Computed values

Q: What does DFT-PBE give for the CuAgCo(010) surface (No. 11) (5.4 Å thick)?
A: The N(E) within ~0.2 eV of E$_F$ is 0.896 states/eV per atom, the spin polarization near E$_F$ is -58.55 % and the max. atomic spin moment m$_s$ is 1.854 Bohr magnetons.

Q: What does DFT (LDA) give for the point defect $\mathrm{Pb_{Al}}$ (site 2 of 2) in Al$_2$Ga$_3$InN$_6$ (No. 6) (1 of 4 replaced) (remark: doubtful: it includes the strain energy of another functional's geometry)?
A: The substitution energy E$_{sub}$ is 5.77 eV.

Task: estimate the DFT-PBE result for AlScYN$_3$ (No. 156).
Answer: computed energy gap 0.28 eV

Task: estimate the DFT-PBEsol result for the point defect $\mathrm{C_{N}}$ (site 2 of 8) in ordered Sn$_{0.5}$GeSi$_{1.5}$N$_4$ (No. 6) (4.17% C-doped).
Answer: lattice constant a 7.924 Å, lattice parameter b 3.041 Å, unit-cell parameter c 8.029 Å, mean dopant–neighbour distance over the 3 closest atoms 1.826 Å and per-atom volume change ΔV/V$_0$ 0.988 %

Q: What does DFT-PBEsol give for calcite (calcium carbonate)?
A: The ε$_s$ is 8.7.
Experimentally, CaCO3 (R-3c) has a static permittivity of 8 (calcite).

Task: estimate the DFT-r2SCAN result for the (11-20) surface of AlCu2InO4 (P-3m1) (6.2 Å film).
Answer: electron affinity 3.94 eV

Q: What does DFT-PBEsol give for CdHgZnTe3 (P1)?
A: The calculated density is 6.587 g/cc, the mean nearest-neighbor separation is 2.689 Å, the lattice constant a is 7.764 Å, the lattice parameter b is 7.768 Å, the unit-cell parameter c is 7.782 Å and the average distance from Cd to its 4 nearest neighbors is 2.805 Å.

Q: What does DFT-PBE give for vacancy-ordered double perovskite rubidium hexachlorostannate?
A: The longitudinal sound speed in the polycrystalline material is 2.395 km/s, the polycrystalline transverse sound velocity is 1.319 km/s and the elastic-constant Debye temperature T$_D$ is 138.5 K.

Q: What does DFT-PBE give for C49 hafnium disilicide (No. 63)?
A: The N(E) within ~0.2 eV of E$_F$ is 0.249 states/eV per atom.

Task: estimate the DFT-PBEsol result for the Pb$_2$Ru(100) surface (No. 136) (13.5 Å thick).
Answer: mean nearest-neighbor separation 2.669 Å, film thickness t from the outermost nuclear positions 11.21 Å and closest atom–atom distance 2.603 Å

Task: estimate the DFT (LDA) result for the neutral point defect $\mathrm{V_{Te}}$ (site 1 of 8) in Ge$_2$BiSb$_3$Te$_8$ (No. 1) (periodic cell with 28 atoms).
Answer: computed highest occupied to lowest unoccupied eigenvalue gap 0.000 eV

Task: estimate the MACE-MPA-0 (machine-learned potential) result for Zn$_6$SnMgO$_8$ (No. 8).
Answer: ΔE$_f$ -1.61 eV atom⁻¹

Task: estimate the PBE+D3 result for Al$_7$P$_3$Sb$_2$As$_2$ (No. 1) (remark: doubtful).
Answer: m$_e$* 0.33 m_0

Task: estimate the DFT-PBEsol result for the NiAs-type molybdenum mononitride(10-10) surface (No. 194) (5.0 Å thick).
Answer: N(E) within ~0.2 eV of E$_F$ 0.573 states/eV per atom

Task: estimate the PET-OMAD-S (machine-learned potential) result for the neutral point defect $\mathrm{V_{Mo}}$ in ReMo (No. 166) (in the molybdenum-rich limit, using a cell of 32 atoms).
Answer: E$_f$ 2.56 eV

Task: estimate the DFT-PBEsol result for the pyrite-type palladium diarsenide(001) surface (6.0 Å thick).
Answer: surface energy per unit area 0.89 J/m²